First-principles data

According to vdW-DF-cx, MnBi2Te4 (R-3m) has a formation energy of -0.15 eV per atom. According to PBEsol, the (101) surface plane of TlCu2S2 (I4/mmm) (3.6-Å-thick slab) has a surface energy of 0.40 J/m². According to rVV10, tantalum (Ta) (Im-3m) has a density of states within about 0.2 eV of the Fermi level of 1.288 states/eV per atom and a mean Fermi velocity of 6.157 10⁵ m/s. At the PBE level, GaAl3PAs2Sb (Cm) shows a volume of 24.4 Å³ per atom. At the rev-vdW-DF2 level, a two-dimensional structure of 3R-niobium diselenide (3-layer slab) shows a cleavage energy of 0.43 J/m². At the PBE+D3 level, MgZnBr4 (P2/m) (remark: doubtful: it includes the strain energy of another functional's geometry) shows a formation energy of -1.34 eV per atom. According to r2SCAN, Sr replacing Ba (SrBa) in CaC2-type barium peroxide (substitution level 1/8) has a theoretical widest gap near the Fermi level of 2.799 eV and a theoretical gap between filled and empty levels of 2.799 eV. At the PW91 level, the (001) surface plane of CrB-type calcium monosilicide (Cmcm) (7.8-Å-thick slab) shows a density of states within about 0.2 eV of the Fermi level of 0.492 states/eV per atom. According to PBEsol, the (010) surface plane of NbTiSi2 (Immm) (8.9-Å-thick slab) has a mean distance to the nearest neighbour of 2.569 Å, a distance between the film's outermost nuclei of 6.693 Å and a shortest distance between two atoms of 2.548 Å. At the HSEsol level, Se replacing I (SeI) in Na3Cl2I (P-3m1) (biaxially strained by +2.4% in the ordered crystal's own (0001) plane, 1 out of 4) (remark: doubtful) shows a net spin moment of the cell of 1 μB. According to PBE, a neutral Si vacancy (VSi) in silica (SiO2) (Ima2) (36-atom host supercell) has a mean outward shift of the defect site's first shell of neighbours of -0.098 Å and a largest shift of a host atom of 0.564 Å. At the r²SCAN+D3(BJ) level, the (11-20) surface of Zn2SeTe (P3m1) (8.4 Å film) (remark: doubtful: it includes the strain energy of another functional's geometry) shows a surface energy of 0.40 J/m².